Calculated properties

Within r²SCAN, La4Mg3Ni2 in P2/m, monoclinic is found to have a hyperbolic bandwidth of 0.00 eV and an average imaginary part of the interband relative permittivity (800–2500 nm) of 40.

Sc3Pd4Sn in P4/mmm, tetragonal was studied in r²SCAN, where its hyperbolic bandwidth equals 0.00 eV and its average imaginary part of the interband relative permittivity (800–2500 nm) equals 34.

Within r²SCAN, Ta3RhBe8 in P3m1, trigonal is found to have a hyperbolic bandwidth of 0.00 eV and an average imaginary part of the interband relative permittivity (800–2500 nm) of 40.

Within r²SCAN, MgPd2ZnGa in P21/m, monoclinic is found to have a hyperbolic bandwidth of 0.00 eV and an average imaginary part of the interband relative permittivity (800–2500 nm) of 30.

Within r²SCAN, Ca2Ag5 in Ibam, orthorhombic is found to have a hyperbolic bandwidth of 0.00 eV and an average imaginary part of the interband relative permittivity (800–2500 nm) of 43.

Within r²SCAN, Sc2CuGa3 in Pmm2, orthorhombic is found to have a hyperbolic bandwidth of 0.00 eV and an average imaginary part of the interband relative permittivity (800–2500 nm) of 27.

La3Rh4In4 in Immm, orthorhombic was studied in r²SCAN, where its hyperbolic bandwidth equals 0.00 eV and its average imaginary part of the interband relative permittivity (800–2500 nm) equals 40.

Ir2ZnGa2 in P4/mbm, tetragonal was studied in r²SCAN, where its hyperbolic bandwidth equals 0.00 eV and its average imaginary part of the interband relative permittivity (800–2500 nm) equals 30.

Pd4In3Ga4 in Immm, orthorhombic was studied in r²SCAN, where its hyperbolic bandwidth equals 0.00 eV and its average imaginary part of the interband relative permittivity (800–2500 nm) equals 44.

Within r²SCAN, Zr6IrSn2 in P-62m, hexagonal is found to have a hyperbolic bandwidth of 0.00 eV and an average imaginary part of the interband relative permittivity (800–2500 nm) of 30.

Within r²SCAN, Y2Ni3PtIn2 in P3m1, trigonal is found to have a hyperbolic bandwidth of 0.00 eV and an average imaginary part of the interband relative permittivity (800–2500 nm) of 33.

SrCu3Se3 in R-3 was studied in r²SCAN, where its hyperbolic bandwidth equals 0.34 eV and its average imaginary part of the interband relative permittivity (800–2500 nm) equals 5.9.

Within r²SCAN, Zn2In3Ga4 in P-1, triclinic is found to have a hyperbolic bandwidth of 0.00 eV and an average imaginary part of the interband relative permittivity (800–2500 nm) of 53.

BaSr2Ga4 in Immm, orthorhombic was studied in r²SCAN, where its hyperbolic bandwidth equals 0.00 eV and its average imaginary part of the interband relative permittivity (800–2500 nm) equals 19.

BaMg4Pd2 in P42/mnm, tetragonal was studied in r²SCAN, where its hyperbolic bandwidth equals 0.00 eV and its average imaginary part of the interband relative permittivity (800–2500 nm) equals 35.

YCuGa2Al in I-4m2, tetragonal was studied in r²SCAN, where its hyperbolic bandwidth equals 0.07 eV and its average imaginary part of the interband relative permittivity (800–2500 nm) equals 32.